DFT results

* α-elemental gallium, shear strain of +3.6% between the [010] and [001] directions: PBEsol mean nearest-neighbour distance 2.484 Å, shortest Ga–neighbor distance in the first coordination shell 2.471 Å, distance from Ga to its farthest first-shell neighbor 2.780 Å